First-principles data

- orthorhombic RuTaB (space group Pmma), r2SCAN-relaxed structure, b < c < a: r²SCAN + spin-orbit coupling + Boltzmann transport with a constant mean free path (remark: not checked against measurements) transverse orbital magnetoresistance Δρ/ρ (averaged over three axes, with field times mean free path at 100 T nm) 2.2 %, transverse orbital magnetoresistance Δρ/ρ (averaged over three axes, with field times mean free path at 1000 T nm) 66 %, longitudinal orbital magnetoresistance Δρ/ρ (averaged over three axes, with field times mean free path at 100 T nm) 0.73 %, longitudinal orbital magnetoresistance Δρ/ρ (averaged over three axes, with field times mean free path at 1000 T nm) 10 %
- tetragonal Ga4Ba (space group I4/mmm), DFT-r2SCAN optimised crystal structure: HSE06 + Boltzmann transport with a constant mean free path (remark: not checked against measurements) transverse orbital magnetoresistance Δρ/ρ (averaged over three axes, with field times mean free path at 100 T nm) 5.3 %, transverse orbital magnetoresistance Δρ/ρ (averaged over three axes, with field times mean free path at 1000 T nm) 77 %, longitudinal orbital magnetoresistance Δρ/ρ (averaged over three axes, with field times mean free path at 100 T nm) 3.1 %, longitudinal orbital magnetoresistance Δρ/ρ (averaged over three axes, with field times mean free path at 1000 T nm) 31 %
- α-Be17Ti2, DFT-r2SCAN optimised crystal structure: PBEsol + Boltzmann transport with a constant mean free path (remark: not checked against measurements) transverse orbital magnetoresistance Δρ/ρ (averaged over three axes, with field times mean free path at 100 T nm) 2.9 %, transverse orbital magnetoresistance Δρ/ρ (averaged over three axes, with field times mean free path at 1000 T nm) 58 %, longitudinal orbital magnetoresistance Δρ/ρ (averaged over three axes, with field times mean free path at 100 T nm) 1.5 %, longitudinal orbital magnetoresistance Δρ/ρ (averaged over three axes, with field times mean free path at 1000 T nm) 27 %
- Hf2Pd (space group Fd-3m), r2SCAN structure: PBEsol + Boltzmann transport with a constant mean free path (remark: not checked against measurements; it has a gap, or nearly one, in some functional, so may be no metal) transverse orbital magnetoresistance Δρ/ρ (averaged over three axes, with field times mean free path at 100 T nm) 2.6 %, transverse orbital magnetoresistance Δρ/ρ (averaged over three axes, with field times mean free path at 1000 T nm) 47 %, longitudinal orbital magnetoresistance Δρ/ρ (averaged over three axes, with field times mean free path at 100 T nm) 1.2 %, longitudinal orbital magnetoresistance Δρ/ρ (averaged over three axes, with field times mean free path at 1000 T nm) 13 %
- L21 InPd2Y, DFT-r2SCAN optimised crystal structure: LAK + Boltzmann transport with a constant mean free path (remark: not checked against measurements; the lattice has imaginary phonons at 295 K in one or more functionals) transverse orbital magnetoresistance Δρ/ρ (averaged over three axes, with field times mean free path at 100 T nm) 1.2 %, transverse orbital magnetoresistance Δρ/ρ (averaged over three axes, with field times mean free path at 1000 T nm) 33 %, longitudinal orbital magnetoresistance Δρ/ρ (averaged over three axes, with field times mean free path at 100 T nm) 0.48 %, longitudinal orbital magnetoresistance Δρ/ρ (averaged over three axes, with field times mean free path at 1000 T nm) 11 %
- AlB2-type Ga2Ca (space group P6/mmm), DFT-r2SCAN optimised crystal structure: r²SCAN + spin-orbit coupling + Boltzmann transport with a constant mean free path (remark: not checked against measurements; the lattice has imaginary phonons at 295 K in one or more functionals) transverse orbital magnetoresistance Δρ/ρ (averaged over three axes, with field times mean free path at 100 T nm) 0.45 %, transverse orbital magnetoresistance Δρ/ρ (averaged over three axes, with field times mean free path at 1000 T nm) 20 %, longitudinal orbital magnetoresistance Δρ/ρ (averaged over three axes, with field times mean free path at 100 T nm) 0.10 %, longitudinal orbital magnetoresistance Δρ/ρ (averaged over three axes, with field times mean free path at 1000 T nm) 5.2 %
- rhombohedral Be3Nb (space group R-3m), DFT-r2SCAN optimised crystal structure: r²SCAN + spin-orbit coupling + Boltzmann transport with a constant mean free path (remark: not checked against measurements) transverse orbital magnetoresistance Δρ/ρ (averaged over three axes, with field times mean free path at 100 T nm) 1.8 %, transverse orbital magnetoresistance Δρ/ρ (averaged over three axes, with field times mean free path at 1000 T nm) 59 %, longitudinal orbital magnetoresistance Δρ/ρ (averaged over three axes, with field times mean free path at 100 T nm) 1.0 %, longitudinal orbital magnetoresistance Δρ/ρ (averaged over three axes, with field times mean free path at 1000 T nm) 27 %
- monoclinic Ir4Si5 (space group P21/m), r2SCAN-optimized geometry with lattice parameters b < a < c: LAK + Boltzmann transport with a constant mean free path (remark: not checked against measurements) transverse orbital magnetoresistance Δρ/ρ (averaged over three axes, with field times mean free path at 100 T nm) 1.1 %, transverse orbital magnetoresistance Δρ/ρ (averaged over three axes, with field times mean free path at 1000 T nm) 32 %, longitudinal orbital magnetoresistance Δρ/ρ (averaged over three axes, with field times mean free path at 100 T nm) 0.33 %, longitudinal orbital magnetoresistance Δρ/ρ (averaged over three axes, with field times mean free path at 1000 T nm) 8.8 %
- tetragonal Ta2La3N6 (space group I4/mmm), DFT-r2SCAN optimised crystal structure: LAK + Boltzmann transport with a constant mean free path (remark: not checked against measurements) transverse orbital magnetoresistance Δρ/ρ (averaged over three axes, with field times mean free path at 100 T nm) 1.1 %, transverse orbital magnetoresistance Δρ/ρ (averaged over three axes, with field times mean free path at 1000 T nm) 50 %, longitudinal orbital magnetoresistance Δρ/ρ (averaged over three axes, with field times mean free path at 100 T nm) 0.30 %, longitudinal orbital magnetoresistance Δρ/ρ (averaged over three axes, with field times mean free path at 1000 T nm) 4.6 %
- epsilon-nickel nitride, DFT-r2SCAN optimised crystal structure: HSE06 + Boltzmann transport with a constant mean free path (remark: not checked against measurements) transverse orbital magnetoresistance Δρ/ρ (averaged over three axes, with field times mean free path at 100 T nm) 0.77 %, transverse orbital magnetoresistance Δρ/ρ (averaged over three axes, with field times mean free path at 1000 T nm) 24 %, longitudinal orbital magnetoresistance Δρ/ρ (averaged over three axes, with field times mean free path at 100 T nm) 0.31 %, longitudinal orbital magnetoresistance Δρ/ρ (averaged over three axes, with field times mean free path at 1000 T nm) 9.4 %
- tetragonal AgPt5P (space group P4/mmm), DFT-r2SCAN optimised crystal structure: LAK + Boltzmann transport with a constant mean free path (remark: not checked against measurements; the lattice has imaginary phonons at 295 K in one or more functionals) transverse orbital magnetoresistance Δρ/ρ (averaged over three axes, with field times mean free path at 100 T nm) 2.2 %, transverse orbital magnetoresistance Δρ/ρ (averaged over three axes, with field times mean free path at 1000 T nm) 54 %, longitudinal orbital magnetoresistance Δρ/ρ (averaged over three axes, with field times mean free path at 100 T nm) 0.80 %, longitudinal orbital magnetoresistance Δρ/ρ (averaged over three axes, with field times mean free path at 1000 T nm) 17 %
- tetragonal Sn3Mg5K2 (space group I4/mmm), DFT-r2SCAN optimised crystal structure: PBEsol + Boltzmann transport with a constant mean free path (remark: not checked against measurements) transverse orbital magnetoresistance Δρ/ρ (averaged over three axes, with field times mean free path at 100 T nm) 5.6 %, transverse orbital magnetoresistance Δρ/ρ (averaged over three axes, with field times mean free path at 1000 T nm) 120 %, longitudinal orbital magnetoresistance Δρ/ρ (averaged over three axes, with field times mean free path at 100 T nm) 2.8 %, longitudinal orbital magnetoresistance Δρ/ρ (averaged over three axes, with field times mean free path at 1000 T nm) 36 %
- La5Ru3Al2 (space group I213), r2SCAN structure: r²SCAN + spin-orbit coupling + Boltzmann transport with a constant mean free path (remark: not checked against measurements) transverse orbital magnetoresistance Δρ/ρ (averaged over three axes, with field times mean free path at 100 T nm) 2.7 %, transverse orbital magnetoresistance Δρ/ρ (averaged over three axes, with field times mean free path at 1000 T nm) 67 %, longitudinal orbital magnetoresistance Δρ/ρ (averaged over three axes, with field times mean free path at 100 T nm) 1.5 %, longitudinal orbital magnetoresistance Δρ/ρ (averaged over three axes, with field times mean free path at 1000 T nm) 25 %
- hexagonal NiBa2Si3 (space group P-62m), DFT-r2SCAN optimised crystal structure: HSE06 + Boltzmann transport with a constant mean free path (remark: not checked against measurements) transverse orbital magnetoresistance Δρ/ρ (averaged over three axes, with field times mean free path at 100 T nm) 2.8 %, transverse orbital magnetoresistance Δρ/ρ (averaged over three axes, with field times mean free path at 1000 T nm) 120 %, longitudinal orbital magnetoresistance Δρ/ρ (averaged over three axes, with field times mean free path at 100 T nm) 1.2 %, longitudinal orbital magnetoresistance Δρ/ρ (averaged over three axes, with field times mean free path at 1000 T nm) 32 %
- cubic InAu2Sc (space group Fm-3m), DFT-r2SCAN optimised crystal structure: PBEsol + Boltzmann transport with a constant mean free path (remark: not checked against measurements) transverse orbital magnetoresistance Δρ/ρ (averaged over three axes, with field times mean free path at 100 T nm) 1.5 %, transverse orbital magnetoresistance Δρ/ρ (averaged over three axes, with field times mean free path at 1000 T nm) 43 %, longitudinal orbital magnetoresistance Δρ/ρ (averaged over three axes, with field times mean free path at 100 T nm) 1.0 %, longitudinal orbital magnetoresistance Δρ/ρ (averaged over three axes, with field times mean free path at 1000 T nm) 14 %
- cubic Pt4Na3Ge4 (space group I-43m), DFT-r2SCAN optimised crystal structure: HSE06 + Boltzmann transport with a constant mean free path (remark: not checked against measurements) transverse orbital magnetoresistance Δρ/ρ (averaged over three axes, with field times mean free path at 100 T nm) 2.3 %, transverse orbital magnetoresistance Δρ/ρ (averaged over three axes, with field times mean free path at 1000 T nm) 40 %, longitudinal orbital magnetoresistance Δρ/ρ (averaged over three axes, with field times mean free path at 100 T nm) 1.2 %, longitudinal orbital magnetoresistance Δρ/ρ (averaged over three axes, with field times mean free path at 1000 T nm) 20 %